DFT results

GGA-PBEsol run on alpha-Zr [P63/mmc] finished: ρλ product along [001] = 9.236 10⁻¹⁶ Ω m²
r²SCAN run on hexagonal tungsten carbide [P-6m2], at p = 12 GPa finished: ρλ product along [001] = 28.32 10⁻¹⁶ Ω m²
GGA-PBE run on Al3 Ru2 [I4/mmm] finished: ρλ product along [001] = 31.44 10⁻¹⁶ Ω m²
GGA-PBE run on Ca1 Ge2 Pd2 [I4/mmm] finished: ρλ product along [001] = 11.60 10⁻¹⁶ Ω m²
PBE+D3(BJ) run on tantalum diselenide [P6_3/mmc], lattice fixed to that of TaS2 finished: ρλ product along [001] = 29.61 10⁻¹⁶ Ω m²
GGA-PBE run on hcp Ag [P63/mmc] finished: ρλ product along [001] = 8.973 10⁻¹⁶ Ω m²
GGA-PBEsol run on Au1 Hf2 [I4/mmm] (remark: doubtful) finished: ρλ product along [001] = 20.75 10⁻¹⁶ Ω m²
GGA-PBEsol run on Be1 Ta2 [I4/mcm] finished: ρλ product along [001] = 7.029 10⁻¹⁶ Ω m²